compound & space group & case & measured & method & remark & result \\
\hline
BaAg2HfSe4 (barium silver hafnium selenide) & I222 & (001) surface, thickness t = 12.7 Å & - & optB88-vdW & - & VBM depth below vacuum 5.3 eV \\
Hf6O (hafnium oxide) & P-31m & neutral hydrogen in an interstitial position, supercell of 28 atoms & - & r²SCAN+D3(BJ)-ATM & - & density of states within about 0.4 eV of the Fermi energy 0.560 states/eV per atom \\
MgHfPt2Sb2 & I-42d & - & - & HISS & - & electron effective mass m* 0.09 m0 \\
In2GaN3 (indium gallium nitride) & R3 & neutral indium vacancy (site 1 of 2), supercell of 24 atoms & - & r²SCAN+rVV10 & - & total spin moment per cell 3 μ_B; max. atomic spin moment ms 0.527 μ_B \\
Ba2Y2LiCuSe6 & Pm & - & - & PET-OMAD-S (machine-learned potential) & - & average volume per atom 26 Å3/atom \\
TaMo2Si6 & C2/m & (110) surface, 8.5 Å film & - & GGA-PBEsol & - & density of states within about 0.2 eV of the Fermi energy 0.445 states/eV per atom \\
AuGaSe2 (gold gallium selenide) & I-42m & (101) surface, thickness t = 15.4 Å & - & r²SCAN & - & VBM depth below vacuum 6.1 eV \\
Ba2TiMnSe6 (barium titanium manganese selenide) & - & (10-10) film, thickness ≈ 12 Å, S substituted for the outermost Se & - & PBEsol+DMFT & - & maximum PM-phase persistent d-shell moment 2.988 μ_B; instantaneous d-shell moment (maximum over sites) 3.251 μ_B \\
AuBiOS & Cmme & - & - & OFR2 & - & density of states within about 0.4 eV of the Fermi energy 0.046 states/eV per atom \\
Ni & Fm-3m & - & ordered moment 0.6 μB (fcc, for Ni, 0 K, neutron diffraction) & GGA-PBEsol & - & density of states within about 0.4 eV of the Fermi energy 1.508 states/eV per atom; spin polarization near EF -65.46 %; max. atomic spin moment ms 0.649 μ_B \\
TiCoSi (titanium cobalt silicide) & P4/nmm & neutral cobalt on the titanium site, supercell of 24 atoms & - & r²SCAN & - & mean outward relaxation of the nearest neighbours around the defect -0.022 angstrom; largest host-atom relaxation distance 0.053 angstrom \\
Mg2Ni3In3 intermetallic & P63/mcm & germanium atom occupying an indium lattice site, substitution level 1/12 & - & mBEEF & doubtful: it includes the strain energy of another functional's geometry & substitution energy -0.2 eV \\
CuSnAsS4 & Imma & neutral copper on the tin site, supercell of 28 atoms & - & r²SCAN+D3(BJ)-ATM & doubtful: the moment doesn't fit the electron count, so bands are partly filled on this k-mesh & total spin moment per cell 1.463 μ_B; max. atomic spin moment ms 0.412 μ_B \\
Na2H6PtO6 & P-3 & Sr substituting for Na, 25% Sr & - & PBEsol+SOC & - & total spin moment per cell 0.988 μ_B; max. atomic spin moment ms 0.540 μ_B; maximum absolute m_orb over all atomic sites 0.154 μ_B \\
Sc2TiSnN (scandium titanium tin nitride) & P4/mmm & indium atom occupying a scandium lattice site, substitution level 1/12 & - & HSE & - & density of states within about 0.4 eV of the Fermi energy 0.628 states/eV per atom \\
In3Al3N4P2 & P1 & Ge substituting for P (next to 4 Al), 1 in 4 & - & GGA-PBEsol & doubtful & total spin moment per cell 0.190 μ_B; max. atomic spin moment ms 0.062 μ_B \\
CaIrGaSn intermetallic & Cmc21 & (110) surface, thickness t = 11.8 Å & - & r²SCAN & - & electron work function 4.5 eV \\
LiVN2 & I-42d & neutral V-on-Li antisite, 40-atom cell & - & r²SCAN & - & mean outward relaxation of the nearest neighbours around the defect -0.154 angstrom; largest host-atom relaxation distance 0.155 angstrom \\
Cd4HgS2Se3 & R3m & (11-20) surface, thickness t = 6.4 Å & - & GGA-PBEsol & - & conduction band minimum below the vacuum level 4.3 eV \\
Sc4GeO8 & C2/m & neutral oxygen vacancy (next to 2 Ge and 1 Sc), 26 atoms per supercell, pure elements as reference & - & HSE & - & energy of formation 4.5 eV \\
Ca2MnSbO6 & C2/m & - & - & HISS & not the ground state & computed largest Eg near the Fermi energy 3.483 eV; computed energy gap between occupied and unoccupied states 3.483 eV; max. atomic spin moment ms 3.510 μ_B \\
Cd7ZnSe5Te3 & Pm & neutral tellurium self-interstitial, 32 atoms per supercell, pure elements as reference & - & SCAN+rVV10 & doubtful: it includes the strain energy of another functional's geometry & energy of formation 1.7 eV \\
CdGeBr4 & C2/m & sheet, number of layers: 1 & - & DFT-LDA & - & conduction band minimum below the vacuum level 4.1 eV \\
Y3Cu4Si2 (yttrium copper silicide) & C2/m & - & - & r²SCAN & - & lattice constant a 10.37 angstrom; unit-cell parameter b 4.124 angstrom; c-axis length 8.163 angstrom \\